Calculated properties

- RhCuAl2 (Pmm2), neutral Rh vacancy (site 3 of 3), 24-atom cell, from the pure elements: SCAN (remark: doubtful: it includes the strain energy of another functional's geometry) E_form 2.53 eV